First-principles data

Formula	Symmetry	Case	Theory	Result
AlHfN2F	P-6m2	-	DFT (PBE)	orientationally averaged effective hole mass (harmonic average) 0.460 m0
Cd4ZnS3Se2	R3m	+0.8% biaxial strain in the (0001) plane	r2SCAN meta-GGA	orientationally averaged effective hole mass (harmonic average) 0.362 m0; elastic strain energy 0.771 meV atom⁻¹; average in-plane normal stress (+ tensile, − compressive) 0.750 GPa